First-principles data

r2SCAN meta-GGA gives orthorhombic ordered Sn₀.₅Ge₀.₅O₂ (Cmmm) (uniaxial strain ε = +1.2% along [010]) an energy relative to the unstrained cell of 1.853 meV/atom and a uniaxial stress, positive in tension of 5.039 GPa.